## MnFeAs (No. 216), (110) face, 9.6 Å thick film
MS-PBEl results
remark: doubtful
near-Fermi-level density of states (DOS, window half-width ≈ 0.2 eV): 0.567 states/eV per atom
DOS spin polarization near EF: 84.98 %
largest local spin magnetic moment μ_spin: 3.482 μ_B

## CaCuP2 (Cmcm), (001) surface, 12.8 Å film
DFT-PBEsol results
remark: doubtful: the cells may differ in a second way, such as a distortion that only some of them made, so their differences needn't come from the stated change
near-Fermi-level density of states (DOS, window half-width ≈ 0.2 eV): 0.175 states/eV per atom

## ThPt₂ (No. 139), (001) face, 7.2 Å thick film
DFT-HSE06 results
near-Fermi-level density of states (DOS, window half-width ≈ 0.2 eV): 0.266 states/eV per atom

## CrRh8, (100) film, about 8 Å thick ({110} on the underlying cubic axes), with Ir for the outermost Rh
DFT-r2SCAN results
near-Fermi-level density of states (DOS, window half-width ≈ 0.2 eV): 1.189 states/eV per atom